Task: estimate the TASK on r2SCAN+rVV10 geometries result for a shorted capacitor of polar (Pca21) Hf0.5Zr0.5O2 (001) on Ti-ended TiN(111) and under Ta-ended TaN(111) (8 cation planes thick, ordered alloy, rock-salt TiN and rock-salt TaN strained to fit the film, abrupt single-domain model, polarization counted from cubic fluorite, polarized toward the top interface) (remark: not checked against measurements).
Answer: out-of-plane electric field in the film (negative if it opposes the polarization) 5.0 MV/cm

Task: estimate the binary-encounter-Bethe (BEB) theory on G0W0 levels//ωB97X-D3(BJ) result for gaseous AlH2(NEtMe2) (name: (ethyldimethylamine)dihydridoaluminium) (remark: not checked against measurements).
Answer: electron-impact ionization rate coefficient (Maxwellian electrons, kT = 2 eV) 1.7e-15 m³/s, electron-impact ionization rate coefficient (Maxwellian electrons, kT = 3 eV) 7.9e-15 m³/s, electron-impact ionization rate coefficient (Maxwellian electrons, kT = 5 eV) 3.6e-14 m³/s and electron-impact ionization rate coefficient (Maxwellian electrons, kT = 10 eV) 1.5e-13 m³/s

Q: What does RPBE give for a single Ir adatom at a B step (with a triangular microfacet) of Pt(111) (remark: functionals disagree on its spin)?
A: The energy at the step's foot relative to the terrace is -0.884 eV.

Task: estimate the harmonic transition-state theory on rev-vdW-DF2 result for SiH3N(CH3)2* dissociating to SiH2N(CH3)2* + H* on Co/Si-terminated CoSi(100) at 2.6 acac/nm² (1.56 nm² cell, acac: acetylacetonate) (remark: this method missed its lab check on clean surfaces' barriers; it may split as it lands; may be too fast, as any rise to the separated fragments isn't counted).
Answer: log10 of the forward rate constant in s⁻¹ (200 °C) 8.3, log10 of the forward rate constant in s⁻¹ (300 °C) 8.5 and log10 of the forward rate constant in s⁻¹ (400 °C) 8.7

Q: What does HSE06 on r2SCAN geometries give for an O atom (neighbours In at 2.07 Å (which has 4 O), In at 2.08 Å (5 O), In at 2.14 Å (6 O), In at 2.43 Å (6 O); 2.52 Å from the defect) at an O vacancy holding two H (charge 0; as two H on metals; the missing O was bonded to 2 In and 2 Zn; nearest metals Zn at 2.0 Å, In at 2.1 Å, Zn at 2.5 Å, In at 2.7 Å and In at 3.4 Å) in amorphous indium zinc oxide with an atomic In:Zn ratio of 1:1 (remark: such values missed their lab check; a learned potential made the glass; the structure isn't a minimum in HSE06; the sign means little, as η is near 1)?
A: The quadrupole coupling C_Q of ¹⁷O is -2.06 MHz and the field-gradient asymmetry η is 0.92.

Task: estimate the HSE06 on r2SCAN geometries result for an O atom (bonded to 3 In; 3.16 Å from the defect) at an O vacancy holding one H (charge +1; as H on metal; the missing O was bonded to 3 In; nearest metals In at 1.9 Å, In at 2.0 Å, In at 2.1 Å, Zn at 3.5 Å and In at 3.5 Å) in amorphous In-Zn oxide (In:Zn = 5:1) (remark: such values missed their lab check; a learned potential made the glass).
Answer: quadrupole coupling C_Q of ¹⁷O 6.03 MHz

Q: What does r2SCAN give for ZrO2 (polar orthorhombic Pca2₁) doped with Sr on 6.25% of the cation sublattice and charge-balanced by vacancies on 3.12% of O sites (Zr30Sr2O62 SQS (one configuration), (001) film strained biaxially by -2%, collective polarization reversal, anions crossing the cation planes, Pbcm-mediated) (remark: not checked against measurements)?
A: The switching barrier is 116.7 meV per formula unit, the energy of the reversed state relative to the start, with the dopants left in place is 0.1 meV per formula unit and the spontaneous polarization (half the charge switched along c) is 61.3 μC/cm².

Task: estimate the HSE06-D3(BJ)//r2SCAN+rVV10 result for the reaction Ge-H* + TiCl4 → Ge-TiCl3* + HCl (ligand exchange on a hydrogen-ended surface) on Ge(111), with one H on each top Ge atom (1.25 nm² cell) (remark: not checked against measurements).
Answer: activation barrier (from the adsorbed state) 1.57 eV, transition-state energy (relative to the separated reactants) 1.07 eV, reverse barrier (from the adsorbed products) 0.78 eV and overall barrier (largest rise from any state to a later one, desorption included) 1.57 eV

Q: What does rev-vdW-DF2 give for an ordered monolayer of the amine C8H19N (R-NH2 → RNH2*, R = octyl) on clean Au(111) (4.58 molecules/nm², 1 per cell) (remark: this kind of calculation missed its lab check; without the herringbone reconstruction)?
A: The monolayer thickness (from the uncoated surface's top atom to the molecules', not counting H) is 10.8 Å.

Task: estimate the r2SCAN result for Ag self-diffusion in bulk fcc Ag (remark: this method missed its lab check).
Answer: formation energy of the Ag vacancy 0.84 eV and formation energy of the Ag self-interstitial 2.99 eV

Task: estimate the r2SCAN ΔSCF result for substitutional Au on the Cd site in cadmium telluride (charge -1, atom: Te with 1 Au at 2.75 Å and 3 Cd at 2.81 Å, 2.7 Å from the defect) (remark: such values missed their lab check, which had only other elements).
Answer: core-level Te 3d binding-energy shift (relative to the perfect crystal) -0.41 eV, initial-state part of the Te 3d shift (relative to the perfect crystal) -0.34 eV and final-state (screening) part of the Te 3d shift (relative to the perfect crystal) -0.07 eV

Task: estimate the r2SCAN+rVV10 result for the etch step *HfCl2 + HCl(g) → *HfCl2-Cl + H (on 1 O), where Cl is shared with Hf (HCl splitting its H-Cl bond; once the site has reacted with 2 HCl) on bare m-HfO2(001) surface (surface unit cell of 1.06 nm²) (remark: the surface is metastable, as it has a lower form).
Answer: length of the new Hf-Cl bond in the product 2.50 Å